Ga4TeS3 [Cm], sheet, 2 layers by HISS+SOC (remark: doubtful) -> E$_{vac}$ − E$_{CBM}$ 3.27 eV
K$_2$NaSbO$_4$ [I$\bar{4}$], (100) facet, 15.3 Å thick film by LDA -> E$_{vac}$ − E$_{CBM}$ 3.98 eV